Calculated properties

crystal, space group, case, functional, result
Cu2ZnGeTe3S, Cm, -, HSE06+SOC, "undoped conductivity over relaxation time (best conducting, 300 K) 0.00052 ×10¹⁸ per Ω m s; undoped conductivity over relaxation time (best conducting, 600 K) 0.072 ×10¹⁸ per Ω m s; undoped conductivity over relaxation time (best conducting, 900 K) 0.51 ×10¹⁸ per Ω m s; undoped conductivity over relaxation time (second, 300 K) 0.00027 ×10¹⁸ per Ω m s; undoped conductivity over relaxation time (second, 600 K) 0.041 ×10¹⁸ per Ω m s; undoped conductivity over relaxation time (second, 900 K) 0.30 ×10¹⁸ per Ω m s"
Si, C2/m, evaluated at temperature T = 300 K, DFT (r2SCAN), lattice thermal conductivity within one 100 nm grain (a) 14 W/(m K); lattice thermal conductivity within one 100 nm grain (b) 32 W/(m K); lattice thermal conductivity within one 100 nm grain (c) 18 W/(m K)
Ag3CrF8, C222, -, r²SCAN+U, net magnetic moment 0.00 μB per atom
InTe, P-6m2, -, r²SCAN+rVV10 and r²SCAN, strongest infrared line 144 cm-1; strongest infrared line's intensity 145 km/mol; total infrared intensity 192 km/mol; highest polar longitudinal frequency 167 cm-1
Ba2LuSbO6, Fm-3m, at 300 K, DFT (r2SCAN), frequency below which heat is carried (50%) 82 cm-1; frequency below which heat is carried (90%) 181 cm-1
Y6ScSe8, Fm-3m, -, DFT (r2SCAN), superconducting gap 0.057 meV; London penetration depth 56 nm; coherence length 1700 nm; Sommerfeld coefficient with phonon enhancement 20 mJ/(K² mol of formula units); states of both spins at Fermi level 0.39 per eV per atom; plasma energy 4.2 eV
HgCdO2, R-3m, -, DFT (r2SCAN), electron Frohlich coupling 0.817; electron polaron binding 38 meV; electron polaron mass 0.38 m_e; mean longitudinal polar phonon 47 meV
BaBiO(BO3), Pnma, CB electrons, HSE06+SOC, Seebeck coefficient at 600 K (doping 1e+18 per cm³) -727 μV/K; Seebeck coefficient at 600 K (doping 1e+19 per cm³) -530 μV/K; Seebeck coefficient at 600 K (doping 1e+20 per cm³) -335 μV/K; Seebeck coefficient at 600 K (doping 1e+21 per cm³) -157 μV/K